compound	symmetry	case	method	remark	log10 of the equilibrium defect concentration per lattice site at 400 °C in the stoichiometric crystal	log10 of the equilibrium defect concentration per lattice site at 400 °C with 0.2 at.% excess Al	log10 of the equilibrium defect concentration per lattice site at 400 °C with 0.2 at.% excess Ni
Ni5Al3	Cmmm	Ni self-interstitial, Ni-Ni dumbbell on Ni's site, oriented about ⟨010⟩, with the a axis shorter than b	RPBE + dilute-defect thermodynamics with r²SCAN vibrations	not checked against measurements	-22.6	-23.0	-22.2